Computed values

HSE06 ΔSCF on r²SCAN+rVV10 geometries run on bare β-Ga2O3(010), C atom (bonded to 3 H and N; 2.3 Å above the adsorbate-free surface's top heavy atom) of intact adsorbed HfCp(NMe2)3, coverage 0.73 per nm² (remark: its lab check passed, but had no case like this; the surface is metastable, as it has a lower form; partly dissociated, with a bond stretched by over 18%; a bond of the surface opens) finished: EB(C 1s) (adsorbate-free surface E_vac = 0, calibrated to one experimental line) = 290.52 eV
r²SCAN+rVV10 run on amorphous Si3N4 surface carrying 4.3 × 10¹⁴ NH2/cm² and 4.3 × 10¹⁴ NH/cm², loss peak (mostly the symmetric N-H stretch of NH2 bonded to Si) in the infrared difference spectrum (after less before, reacting groups only, field normal to the surface, 20 cm-1 line width) of the step N-H* + SiMe3(NMe2) → N-SiMe3* + HNMe2, 1.2 nm² per periodic cell (remark: such values missed their lab check in r2SCAN+rVV10; one small patch, and a learned potential made the glass; the product may have lower forms) finished: harmonic frequency = 3478 1/cm
r²SCAN with semicore states run on amorphous mixed oxide of indium, gallium and zinc in the atomic proportions 5:1:6, O atom (bonded to 1 In and 3 Zn at 1.99 to 2.38 Å), non-defective cell, melt-quench realization 7 (remark: such values missed their lab check; a learned potential made the glass; the sign means little, as η is near 1) finished: ¹⁷O quadrupole coupling constant (C_Q) = -3.53 MHz
PBEsol on HSE06 geometries run on 4H-silicon carbide, calcium-for-silicon substitution (CaSi), 4H polytype, charge +1, spin 3/2, on the quasi-cubic site of Si, about Cs symmetry, nucleus: C with 4 Si at 1.88 to 1.89 Å, 2.86 Å from the atom with the most spin, mean of 2 alike (remark: a state with opposed spins is lower; the ground state is unsure) finished: A_iso(¹³C) = 3.49 MHz, dipolar ¹³C hyperfine coupling constant T (A∥ = a_iso + 2T) = 2.10 MHz, ∫(ρ↑ − ρ↓) dV over the atom's Voronoi cell = 0.058 electrons
harmonic transition-state theory on optB88-vdW//rev-vdW-DF2 run on MoO2Br2* → MoO2Br* + Br* on Mo(321) precovered with 12.6 NH/nm², slab cell with a surface area of 1.11 nm² (remark: the same calculation in rev-vdW-DF2 missed its lab check on clean surfaces' barriers; may be too fast, as any rise to the separated fragments isn't counted) finished: decadic logarithm of the reactive sticking coefficient at 300 °C in the absence of blocking by the layer = 0.0
HSE06 on r²SCAN geometries run on amorphous In-Ga-Zn oxide (In:Ga:Zn = 1:2:1), O atom (bonded to 3 Ga; 2.74 Å from the defect) at an O vacancy with one H 3.9 Å away (charge -1; as H on metal; the missing O was bonded to 2 Ga and 1 Zn; the metals nearest to the vacant site are Ga at 1.3 Å, Ga at 2.1 Å, In at 2.1 Å, Ga at 3.3 Å and Ga at 3.4 Å) (remark: such values missed their lab check; a learned potential made the glass; metals trap two of the electrons, and in HSE06 such forms are almost never as stable as charge +1) finished: ¹⁷O quadrupole coupling constant (C_Q) = 4.87 MHz
r²SCAN ΔSCF on r²SCAN+rVV10 geometries run on fluorinated monoclinic HfO2(-111), with 18.3 F per nm², F atom (bonded to W; F-W 1.82 Å) of intact adsorbed WF6, coverage 0.76 per nm² (remark: not checked against measurements; the surface is metastable, as it has a lower form; a bond of the surface opens) finished: initial-state contribution to the F 1s core-level shift relative to F bonded to W in gas-phase WF6 = 1.42 eV
rev-vdW-DF2 run on reaction Ni(dmap)2* → Ni(CH3N(CH3)CH2C(CH3)O)(dmap)* + H* on Al/Ni-terminated NiAl(110) precovered with 4.9 Al(CH3) per nm², 1.64 nm² cell, dmap: 1-dimethylamino-2-propoxide (remark: this method missed its lab check on clean surfaces' barriers; the layer rearranges into a higher form than its reference, and a lower one may exist; an adsorbed state may be short-lived; the barrier may be too high, as the path starts above the reactants' lowest state) finished: activation energy from the adsorbed reactant = 1.19 eV
HSE06 hybrid DFT run on monoclinic ZrO2 (space group P21/c), C on O's site next to Hf on Zr's site, charge -1, spin 1/2, on the O site with 4 Zr at a mean 2.21 Å, about C1 symmetry (remark: this charge is never the stable one) finished: total carbon spin population = 0.69 electrons, total hafnium spin population = 0.00 electrons, total oxygen spin population = 0.17 electrons, total zirconium spin population = 0.13 electrons
DD-PBE0 on HSE06 geometries run on wurtzite ZnO (space group P63mc), Mn on Zn's site, charge 0, spin 5/2, about C3v symmetry, nucleus: Mn with 4 O at 2.03 to 2.04 Å, part of the defect and with the most spin finished: ∫(ρ↑ − ρ↓) dV over the atom's Voronoi cell = 4.619 electrons
ωB97M-V/C-PCM//B3LYP-D4 run on oxidation of the In–As bond in the InAs cluster model In(OH)2(H2O)-AsH2 by Cl2 in aqueous solution, stepwise oxidation mechanism, 3 additional explicit waters, etchant concentration 1 mol/L (remark: this method missed its lab check; another path, with a much lower barrier, may be taken instead; rough, as its top isn't a saddle; the metal has fewer neighbors than in many solids, so may react far more easily than its film; the metal may hold too few waters; ωB97M-V's barriers on metals are below measured ones) finished: Gibbs free energy barrier at 25 °C (largest rise from the reactants or any preceding minimum) = 7.8 kJ/mol, log10 of the per-bond transition state theory rate in s⁻¹ at 25 °C in 1 M etchant = 11.4
r2SCAN meta-GGA run on chlorine substituting for oxygen in amorphous indium gallium oxide with In:Ga = 3:1 (remark: a learned potential made the glass; not checked against measurements; the sites that gave a value needn't be typical; some of the neutral vacancies are shallow in r2SCAN, and may ionise in a larger cell) finished: standard deviation over sites of the Fermi level, counted upwards from the conduction band minimum, at which the ion takes two electrons and parts into a neutral O vacancy and a distant ion (charge +1) = 0.25 eV
r²SCAN with a full core hole run on amorphous In-Ga mixed oxide with a molar In-to-Ga ratio of 1:1, O atom (of a hydroxyl; neighbours Ga at 2.10 Å (which has 5 O), In at 2.19 Å (6 O), In at 2.28 Å (6 O); H at 0.975 Å; 0.98 Å from the defect) at interstitial H (charge +1; as a hydroxyl; nearest metals In at 2.5 Å, Ga at 2.7 Å, In at 2.7 Å, In at 2.8 Å and Ga at 2.9 Å) (remark: such values missed their lab check; a learned potential made the glass) finished: chemical shift of the O K absorption edge onset vs. the same atom with the defect absent = 2.23 eV, O K-edge XAS centroid shift vs. the same atom in the defect-free structure = 0.77 eV
rev-vdW-DF2 run on the reaction Co(EtCp)2* → Co(EtCp)* + (EtCp)* on Co/Si-terminated CoSi2(110) (remark: DFT didn't follow the whole path) finished: TS Co···C distance (bond cleavage) = 2.06 Å, ν_imag of the transition state (magnitude, slab frozen) = 62 1/cm, net Bader charge of the adsorbate at the transition state = -0.45 e, zero-point vibrational energy correction to the forward reaction barrier = -0.16 eV
RPBE//r²SCAN+rVV10 run on α-AlF3(01-12) at its fivefold-coordinated site, ligand transfer F* + SiHCl(CH3)2 → Cl* + SiHF(CH3)2, which hands Cl to a top Al atom (originally bonded to 5 F), 1.92 nm² slab cell (remark: not checked against measurements) finished: relative energy of the most stable bound configuration found, referenced to the separated reactants = -0.56 eV
r2SCAN meta-GGA run on Mo2N (dimolybdenum nitride) (space group No. 141), scandium-for-molybdenum substitution (ScMo) finished: Bader charge on Sc = 1.55 e, μ(Sc) = 0 μB, relaxation volume = 3.4 Å^3, d_min(Sc-N) = 2.11 Å
rev-vdW-DF2 run on hydroxylated α-Al2O3(0001), with 15.3 bridging OH per nm², band of the rock of CH3 bonded to Si (mixed with the bend of OH bonded to two Al; the 2nd highest in wavenumber of 3 such; 2 modes per cell) at the reacting site after the step O-H* + O-SiMe2(NMe2)* → (O)2SiMe2* + HNMe2 (earlier: SiMe2(NMe2)2 binds at O-H and loses NMe2 as HNMe2), 1.4 nm² cell (remark: such values missed their lab check in r2SCAN+rVV10; the product may have lower forms) finished: harmonic freq. (intensity-weighted avg.) = 782 1/cm
r²SCAN molecular dynamics run on H-passivated Si(110) (initially one H per top-layer Si) with HCl added at a coverage of 0.8 nm⁻², recoil ejection of SiCl from the surface, COM kick to SiCl along the outward normal, E_recoil = 10.49 eV, 3 Si-Si bonds to slab, group's Si at depth 2.59 Å from topmost atom, A_cell = 1.25 nm², T = 0 K, one run finished: potential energy change at 120.4 fs = 8.41 eV, potential energy change at 182 fs = 7.33 eV
ωB97M-V without VV10//ωB97X-D3(BJ) run on gaseous Co(vtms)(CO)(NO), name: carbonyl(nitrosyl)(vinyltrimethylsilane)cobalt (remark: not checked against measurements; spin-contaminated) finished: static isotropic electronic polarizability α_iso = 22.1 Å^3
ωB97M-V/SMD//B3LYP-D4 run on first transition state for Si-O bond breaking in aqueous etching of SiO2 (cluster model Si(OSiH3)3-OH, H2O attack assisted by HF), 3 further explicit waters, etchant at 1 mol/L, associative path; at this point: Si-O forms and 3 H transfers finished: Wiberg bond order between the central Si and the leaving O = 0.59, partial charge on the central Si from IAO population analysis = 1.88 e, IAO partial charge of the leaving oxygen atom = -0.75 e, Wiberg bond index (WBI) for the incipient Si–O bond = 0.47
harmonic transition-state theory on optB88-vdW//rev-vdW-DF2 run on reaction Ir(MeCp)(cod)* + O* → Ir(cyclo[CCH2CH2CHCHCH2CH2CH])(MeCp)* + OH* on Ir(111), cod: 1,5-cyclooctadiene (remark: the same calculation in rev-vdW-DF2 missed its lab check on barriers; an adsorbate's ring lies on the surface, and has nearly left its metal; a lower path, on which other bonds change too, may exist) finished: base-10 logarithm of the per-site reverse rate constant in s⁻¹ at 300 °C and unit coverages = -13.2
HSE06 on r²SCAN+rVV10 geometries run on polar orthorhombic (Pca21) ZrO2 with In on 6.25% of the cation sites and compensating vacancies on 1.56% of the O sites, clamped to the polar phase's (111) plane at -2% biaxial strain, in its own lowest orientation, one quasi-random Zr30In2O63 cell (remark: not checked against measurements) finished: energy referenced to the polar Pca21 film = 0.1 meV per formula unit
rev-vdW-DF2 run on Ni(CH2CHCH2)Cp adsorbed on Si-terminated NiSi2(111) precovered with 2.6 N(CH3)2 per nm², slab cell with a surface area of 1.15 nm² finished: shortest Ni–Si bond length between adsorbate and surface = 2.35 Å, shortest C–Si bond length between adsorbate and surface = 1.91 Å, maximum Ni–C bond distance in the adsorbate = 2.27 Å, d_max(C-C) within the adsorbate = 1.50 Å
r2SCAN meta-GGA run on Zn diffusion along the Σ5(310)[001] STGB in fcc Rh (remark: this method missed its lab check; may depend on the cell's width) finished: diffusion activation energy along [1-30], including any defect formation = 1.45 eV, activation energy in the easiest direction minus the bulk value = -2.03 eV, lowest grain-boundary diffusion activation energy relative to bulk, including the segregation energy = -2.17 eV
RPBE at r²SCAN's lattice run on bixbyite yttrium oxide, silicon–nitrogen complex (SiY–NO), q = -2, point group C1 finished: Si–N bond length at the defect = 1.723 Å
r2SCAN meta-GGA run on substitutional C_Si at the coincidence boundary between B20 CoSi (001) and bcc Ta (110), substituted for Si at a distance of 0.7 Å from the interface, solute areal density 1/(1.15 nm²), lattice-matched with 6:15 surface cells at a relative rotation of 1°, Ta lattice strained 2.7% and -3.2% (remark: not checked against measurements; an idealized interface, with no sites tried inside the Ta; r2SCAN probably overstates its magnetism; a lower structure may exist; a lower, rearranged form isn't counted; may not be fully relaxed; the host has moments that may be an artifact; the interface was relaxed in a higher electronic state) finished: solute segregation energy, referenced to a substitutional site in bulk CoSi (negative values favour segregation) = -3.01 eV
r²SCAN on HSE06 geometries run on wurtzite aluminum nitride (space group No. 186), magnesium–germanium complex (MgAl–GeAl), charge -1, spin 1/2, about C1 symmetry, nucleus: Ge with 4 N at 1.90 to 2.00 Å, part of the defect and with the most spin (remark: this charge is never the stable one) finished: CQ(⁷³Ge) = 40.4 MHz, ∫(ρ↑ − ρ↓) dV over the atom's Voronoi cell = 0.275 electrons
HSE06 on r²SCAN geometries run on AlSb (aluminum antimonide) (space group No. 216), Be substituting for Al at the Sb core of a 30° Shockley partial, Burgers vector 1/6⟨112⟩, line along ⟨110⟩, glide plane (111), core structure: glide set, with its core atoms paired along the line, one defect per 17.5 Å of line (remark: the same calculation in r2SCAN missed its lab check in Si; includes the potential of a charged line, which depends on the cell) finished: defect–dislocation binding energy for q = -1, positive for attraction = 0.26 eV
r2SCAN meta-GGA run on MgO (space group Fm-3m), Cu on Mg's site, charge -1, atom: Mg with 6 O at 2.00 to 2.11 Å, 4.2 Å from the defect finished: net Bader charge on Mg in the ground state = 1.67 e, change in Mg Bader charge relative to the perfect crystal = 0.00 e
ωB97X-D3(BJ) run on gas-phase protolysis MgCp2 + HCOOH → Mg(HCOO)Cp + CpH finished: 298 K reaction entropy at 1 bar = 28.2 J/(mol K), ΔZPE_rxn = -1.8 kJ/mol
HSE06 on r²SCAN geometries run on amorphous In-Ga-Zn oxide (In:Ga:Zn = 3:1:2), In atom (bonded to 6 O; 2.85 Å from the defect) at interstitial H (charge -1; as a hydroxyl; nearest metals Ga at 2.3 Å, Zn at 2.6 Å, In at 2.7 Å, Ga at 2.8 Å and In at 2.8 Å) (remark: such values missed their lab check, which had only other elements; a learned potential made the glass; it may ionize in a larger cell; metals trap two of the electrons, and in HSE06 such forms are almost never as stable as charge +1) finished: C_Q (e²qQ/h) of ¹¹⁵In = -122 MHz
r2SCAN meta-GGA run on amorphous Ga-Zn oxide (Ga:Zn = 1:2), Ga atom (bonded to 5 O and 1 H; to 5 O without the defect; 1.72 Å from the defect) at interstitial H (charge -1; as H on metal; nearest metals Zn at 1.7 Å, Ga at 1.7 Å, Zn at 2.7 Å, Zn at 3.0 Å and Zn at 3.1 Å) (remark: such values missed their lab check; a learned potential made the glass; usually not the lowest form at this charge) finished: quadrupole interaction constant C_Q of the ⁷¹Ga nucleus = 15.9 MHz, ηQ = 0.70